Simulation summary

We ran r²SCAN+rVV10 on Rb2S6Sc2Zr (C2/m, monoclinic) and found that its modulus of the scandium nuclear quadrupole coupling e²Qq/h is 0.644 MHz, its highest zero-field quadrupole resonance frequency of the Sc nuclei is 0.133 MHz, its zz component of the Zr electric-field-gradient tensor in its principal axis system is 0.73 ×10²¹ V/m², its ηQ(Zr) is 0.51, its modulus of the zirconium nuclear quadrupole coupling e²Qq/h is 3.10 MHz and its highest zero-field quadrupole resonance frequency of the Zr nuclei is 0.889 MHz.
We ran r²SCAN+U on Tutton salt K2Ni(SO4)2·6H2O and found that its modulus of the nickel nuclear quadrupole coupling e²Qq/h is 13.3 MHz, its highest zero-field quadrupole resonance frequency of the Ni nuclei is 6.72 MHz, its zz component of the S electric-field-gradient tensor in its principal axis system is -0.68 ×10²¹ V/m², its ηQ(S) is 0.57, its modulus of the sulfur nuclear quadrupole coupling e²Qq/h is 1.15 MHz and its highest zero-field quadrupole resonance frequency of the S nuclei is 0.604 MHz.
When AsCu2F6 (C2/c, monoclinic) is calculated with r²SCAN+U+rVV10, the modulus of the arsenic nuclear quadrupole coupling e²Qq/h is 192 MHz and the highest zero-field quadrupole resonance frequency of the As nuclei is 96.5 MHz.
When KO3Pd2 (R-3m, rhombohedral) is calculated with r2SCAN, the modulus of the oxygen nuclear quadrupole coupling e²Qq/h is 2.89 MHz and the highest zero-field quadrupole resonance frequency of the O nuclei is 0.772 MHz.
We ran r2SCAN on CoLaSi3 (Cmmm, orthorhombic) and found that its modulus of the cobalt nuclear quadrupole coupling e²Qq/h is 47.8 MHz and its highest zero-field quadrupole resonance frequency of the Co nuclei is 10.2 MHz.
When K2PuS6Sc2 (C2/m, monoclinic) is calculated with r²SCAN+rVV10, the modulus of the scandium nuclear quadrupole coupling e²Qq/h is 2.55 MHz and the highest zero-field quadrupole resonance frequency of the Sc nuclei is 0.527 MHz.
When Sr2PdPt3Si4 (P-4m2) is calculated with r2SCAN, the modulus of the palladium nuclear quadrupole coupling e²Qq/h is 102 MHz and the highest zero-field quadrupole resonance frequency of the Pd nuclei is 30.5 MHz.
We ran r²SCAN+rVV10 on KNa2BiI6 (C2) and found that its modulus of the bismuth nuclear quadrupole coupling e²Qq/h is 62.3 MHz and its highest zero-field quadrupole resonance frequency of the Bi nuclei is 10.4 MHz.
When FeB-type BTi is calculated with r2SCAN, the modulus of the boron nuclear quadrupole coupling e²Qq/h is 0.170 MHz and the highest zero-field quadrupole resonance frequency of the B nuclei is 0.091 MHz.
We ran r2SCAN on BaCu5Ga2 (Immm) and found that its modulus of the gallium nuclear quadrupole coupling e²Qq/h is 27.7 MHz and its highest zero-field quadrupole resonance frequency of the Ga nuclei is 14.0 MHz.
We ran r²SCAN+rVV10 on ClCuHgS (Pmma, orthorhombic) and found that its modulus of the sulfur nuclear quadrupole coupling e²Qq/h is 15.7 MHz and its highest zero-field quadrupole resonance frequency of the S nuclei is 7.95 MHz.
We ran r2SCAN on Ba2GaIn3Zn4 (P-4m2, tetragonal) and found that its modulus of the gallium nuclear quadrupole coupling e²Qq/h is 20.0 MHz and its highest zero-field quadrupole resonance frequency of the Ga nuclei is 9.99 MHz.
We ran r²SCAN+rVV10 on Ba3Ge2Sb2 (Immm) and found that its modulus of the antimony nuclear quadrupole coupling e²Qq/h is 290 MHz and its highest zero-field quadrupole resonance frequency of the Sb nuclei is 81.7 MHz.
When F7NbRb2 (C2/c, monoclinic) is calculated with r2SCAN, the modulus of the niobium nuclear quadrupole coupling e²Qq/h is 57.0 MHz and the highest zero-field quadrupole resonance frequency of the Nb nuclei is 8.70 MHz.
When AuCaNi (Imma, orthorhombic) is calculated with r2SCAN, the modulus of the nickel nuclear quadrupole coupling e²Qq/h is 9.39 MHz and the highest zero-field quadrupole resonance frequency of the Ni nuclei is 5.27 MHz.
When NiRu2Si (P4/mmm, tetragonal) is calculated with r2SCAN, the modulus of the nickel nuclear quadrupole coupling e²Qq/h is 0.674 MHz, the highest zero-field quadrupole resonance frequency of the Ni nuclei is 0.337 MHz, the zz component of the Si electric-field-gradient tensor in its principal axis system is 1.59 ×10²¹ V/m² and the ηQ(Si) is 0.00.
We ran r2SCAN on CuNi9Sc2 (P4/mmm, tetragonal) and found that its modulus of the copper nuclear quadrupole coupling e²Qq/h is 1.22 MHz and its highest zero-field quadrupole resonance frequency of the Cu nuclei is 0.611 MHz.
We ran r2SCAN on AsB2Rh5Sc2 (P4/mbm, tetragonal) and found that its modulus of the boron nuclear quadrupole coupling e²Qq/h is 0.534 MHz, its highest zero-field quadrupole resonance frequency of the B nuclei is 0.271 MHz, its zz component of the As electric-field-gradient tensor in its principal axis system is 0.71 ×10²¹ V/m², its ηQ(As) is 0.00, its modulus of the arsenic nuclear quadrupole coupling e²Qq/h is 5.36 MHz and its highest zero-field quadrupole resonance frequency of the As nuclei is 2.68 MHz.
When NiRuTi2 (P4/mmm, tetragonal) is calculated with r2SCAN, the modulus of the nickel nuclear quadrupole coupling e²Qq/h is 4.93 MHz, the highest zero-field quadrupole resonance frequency of the Ni nuclei is 2.47 MHz, the zz component of the Ru electric-field-gradient tensor in its principal axis system is -1.95 ×10²¹ V/m², the ηQ(Ru) is 0.15, the modulus of the ruthenium nuclear quadrupole coupling e²Qq/h is 21.6 MHz and the highest zero-field quadrupole resonance frequency of the Ru nuclei is 6.46 MHz.
We ran r2SCAN on CCuNS (P6_3mc, hexagonal) and found that its modulus of the sulfur nuclear quadrupole coupling e²Qq/h is 35.9 MHz and its highest zero-field quadrupole resonance frequency of the S nuclei is 18.0 MHz.
We ran r2SCAN on CaGaMg2 (P4/nmm, tetragonal) and found that its modulus of the gallium nuclear quadrupole coupling e²Qq/h is 8.15 MHz and its highest zero-field quadrupole resonance frequency of the Ga nuclei is 4.08 MHz.
When Ac2Ag2In (Cmmm) is calculated with r2SCAN, the modulus of the indium nuclear quadrupole coupling e²Qq/h is 210 MHz and the highest zero-field quadrupole resonance frequency of the In nuclei is 34.0 MHz.
When As2Ca2Fe2N (C2/m, monoclinic) is calculated with r2SCAN, the modulus of the nitrogen nuclear quadrupole coupling e²Qq/h is 0.679 MHz and the highest zero-field quadrupole resonance frequency of the N nuclei is 0.526 MHz.
When C16H17NO (Pc, monoclinic) is calculated with r²SCAN+rVV10, the modulus of the nitrogen nuclear quadrupole coupling e²Qq/h is 3.50 MHz and the highest zero-field quadrupole resonance frequency of the N nuclei is 2.95 MHz.